Computed values

When GeNb3C3Sn [P3m1, #156] is calculated with r2SCAN meta-GGA (remark: doubtful: it includes the strain energy of another functional's geometry), the formation enthalpy is 0.2 eV/atom.

When TaNbSi2 [Immm, #71] is calculated with PET-OMat-S (machine-learned potential), the formation enthalpy is -0.3 eV/atom.

We ran DFT-LDA on B6N5P [R32, #155] (remark: doubtful: it includes the strain energy of another functional's geometry) and found that its formation enthalpy is -1.2 eV/atom.

We ran r2SCAN meta-GGA on WOs2Al [Fm-3m] and found that its formation enthalpy is -0.2 eV/atom.

We ran GGA-PBE on Hf2ZrC2N [P3m1, #156] and found that its formation enthalpy is -1.3 eV/atom.

When In4AlN5 [R3m, #160] is calculated with rev-vdW-DF2, the formation enthalpy is -0.3 eV/atom.

We ran r2SCAN meta-GGA on Ga2CO [P3m1, #156] and found that its formation enthalpy is -0.6 eV/atom.

When a sheet of MoReS4 is calculated with GGA-PBE, the formation enthalpy is -0.6 eV/atom.